DFT results

When the (111) surface plane of Sn₂Ag [Fm3̄m, cubic] (7.9 Å thick) is calculated with GGA-PBE, the work function is 4.04 eV.